Computed values

crystal	symmetry	system	method	remark	result
BiSb3Te6	Cm	+1% biaxial strain in the (100) plane	PBE+D3(BJ)	doubtful	average DOS within approximately ±0.2 eV of the Fermi level 0.044 states/eV per atom
W$_2$V	Fmmm, no. 69	(001)-plane biaxial strain: -0.8%	LDA+SOC	-	average DOS within approximately ±0.2 eV of the Fermi level 0.516 states/eV per atom; ⟨v$_F$⟩ 6.496 10⁵ m/s